[r²SCAN] dangling bond of N3≡Ga• type near the SiO2 interface with both polar faces of GaN, 0.7 Å into the GaN from interface 1, the Ga face, (0001), of GaN against SiO2, total charge +1, reaction: Ga-H + H on an anion → bare Ga + H2 (remark: one path at one site in one model; the end is hardly a minimum; only H's modes are counted, with one too many at the saddle; not checked against measurements): zero-point energy of the transition state minus that of the reactant state, with hydrogen = -0.074 eV, ΔZPE of the forward barrier for D = -0.052 eV, zero-point energy correction to the reverse barrier for hydrogen = 0.006 eV, ΔE_ZPE,rev (D) = 0.004 eV, ΔZPE of reaction for H = -0.080 eV, ΔE_ZPE (reaction, D) = -0.057 eV
[rev-vdW-DF2] interstitial H atom beneath the PtSi(011) surface with Si termination, axes b < a < c, 1.3 H atoms/nm², most stable site 2.37 to 4.73 Å deep: z(H) − z(top atoms of clean surface) = -5.51 Å, distance from the hydrogen atom to its nearest platinum neighbor = 1.73 Å, distance from the hydrogen atom to its nearest silicon neighbor = 2.08 Å, net Bader charge of H = -0.09 e
[r²SCAN] amorphous In-Ga-Zn oxide (In:Ga:Zn = 2:1:1), O atom (bonded to 1 In, 1 Ga and 1 Zn; 2.88 Å from the defect) at an O vacancy (charge 0; the missing O was bonded to 2 In and 1 Ga; nearest metals Ga at 1.6 Å, In at 1.7 Å, In at 2.2 Å, Zn at 3.8 Å and In at 3.9 Å) (remark: such values missed their lab check; a learned potential made the glass): electric quadrupole coupling constant C_Q of the O-17 nucleus = 4.46 MHz, asymmetry parameter η of the electric field gradient tensor = 0.58
[r2SCAN + spin-orbit coupling + Boltzmann transport with a constant mean free path] Ti2PbC MAX phase, r²SCAN geometry (remark: not checked against measurements): transverse orbital magnetoresistance Δρ/ρ at Bλ = 100 T nm (averaged over three axes) = 3.0 %, transverse orbital magnetoresistance Δρ/ρ at Bλ = 1000 T nm (averaged over three axes) = 86 %, longitudinal Lorentz-force magnetoresistance Δρ/ρ_0 (three-axis mean, B × mean free path = 100 T nm) = 0.51 %, longitudinal Lorentz-force magnetoresistance Δρ/ρ_0 (three-axis mean, B × mean free path = 1000 T nm) = 9.6 %
[PBEsol on HSE06 geometries] m-HfO2, point defect Co(Hf), charge +2, spin 3/2, about C1 symmetry, nucleus: O with 1 Co at 1.93 Å and 3 Hf at 2.22 to 2.67 Å, 1.93 Å from the atom with the most spin (remark: a lower, rearranged state exists; the ground state is unsure; another electronic state than HSE06's): ¹⁷O isotropic hyperfine coupling constant = -5.96 MHz, axial component of the ¹⁷O hyperfine tensor, (A∥ − A_iso)/2 = -6.34 MHz, ¹⁷O C_Q = -3.75 MHz, net spin within the atom's Voronoi cell = 0.200 electrons
[LAK on r2SCAN geometries] amorphous InGaZnO4, In atom (bonded to 6 O; 3.62 Å from the defect) at an O vacancy holding one H (charge +1; as H on metal; the missing O was bonded to 2 Ga and 1 Zn; nearest metals Ga at 1.8 Å, Zn at 2.0 Å, Ga at 2.8 Å, Zn at 3.2 Å and In at 3.3 Å) (remark: such values missed their lab check, which had only other elements; a learned potential made the glass): nuclear quadrupole interaction constant C_Q(¹¹⁵In) = -235 MHz
[PBE0-D3(BJ)//ωB97X-D3(BJ)] gas-phase dissociative ionization e⁻ + InMe2(NHtBu) → InMe2⁺ + NHtBu + 2 e⁻ (remark: not checked against measurements): thermodynamic threshold (T = 0 K) = 8.67 eV
[r2SCAN+rVV10] NH2 adsorbed on amorphous Si3N4 with 4.3 NH2 and 4.3 NH per nm², intact molecule, surface coverage 0.86 nm^-2 (remark: one small patch, and a learned potential made the glass; the surface is metastable, as it has a lower form; a bond of the surface opens): surface deformation energy = 3.67 eV, molecular deformation energy on adsorption = 0.01 eV, ΔE_int of the deformed adsorbate and slab = -5.48 eV, nonlocal dispersion component of E_ads = -0.15 eV, ΔE_ZPE on adsorption = 0.21 eV, highest-frequency harmonic mode of the adsorbate = 3532 cm^-1
[HSE06-D3//r2SCAN+rVV10] N2O adsorbed on amorphous Al2O3 with 7.2 F per nm², coverage 0.90 per nm², intact (remark: not checked against measurements; one small patch, and a learned potential made the glass; the surface is metastable, as it has a lower form): electronic adsorption energy ΔE_ads, exothermic negative = -0.56 eV
[rev-vdW-DF2] CCHCHCCCHC adsorbed on Ir(211) (remark: this method missed its lab check): formation energy relative to CH4(g) and H2(g) = 7.43 eV
[r²SCAN] an extra Ga atom in amorphous sp²-bonded BN, charge +1, mean over cells' lowest sites (remark: the glass is a bond-switching model): net Bader charge of Ga = 0.93 e, total magnetic moment = 0 μ_B
[harmonic transition-state theory on RPBE//rev-vdW-DF2] splitting of adsorbed H2 into 2 adsorbed hydrogen atoms on the molybdenum (110) surface carrying 1.7 (CH3)3CN species per square nanometer, periodic surface cell of 1.75 square nanometres: base-10 logarithm of the per-site reverse rate constant in s⁻¹ at 300 °C and unit coverages = 4.3, log10 of the probability of reaction per impinging gas molecule at 300 °C, provided the layer does not block it = -0.3
[ωB97M-V//ωB97X-D3(BJ)] gaseous HfH, name: hafnium monohydride (remark: not checked against measurements): vertical electron affinity (VEA) = 0.21 eV, adiabatic electron affinity E_ea = 0.22 eV, anion vertical detachment energy = 0.34 eV
[HSE06-D3(BJ) on r2SCAN+rVV10 geometries] O2/graphene (one molecule, free-standing sheet, one C6 ring missing, 6 rim C replaced by O), in its well within the opening: total spin magnetic moment = 2 μ_B
[rev-vdW-DF2] cyclo[C(CHC)CH(O)CHCCHCH]* + O* → cyclo[C(CHC)CH(O)CHCCCH]* + OH* on Ru(10-11): C-H bond length in the transition state (breaking bond) = 1.48 Å, d_TS(H-O), forming bond = 1.19 Å, imaginary frequency of the transition state (magnitude, rigid slab) = 1396 cm^-1, q_Bader(ads) at the TS = -2.25 e, ZPE correction to E_a,fwd = -0.13 eV
[r²SCAN] Si, As(Si)–As(Si) center, most stable configuration of each charge state (remark: the pair may not be bound): relaxation volume ΔV_rel of the +1 charge state, Fermi energy at the valence band edge = 6.3 Å^3, defect relaxation volume in charge state +1 at E_F = E_CBM = 3.5 Å^3, rate of change of the formation energy with equibiaxial tensile strain in (001), charge +1, Fermi level at the top of the valence band = -48 meV/%, strain derivative of the defect formation energy for uniaxial stress along [110] (tensile strain positive), charge state +1, E_F at the VBM, minimum over defect orientations = -54 meV/%, max ∂E_form/∂ε for [110] uniaxial stress, tension positive, maximum taken over orientations, charge state q = +1, ε_F = VBM = 9 meV/%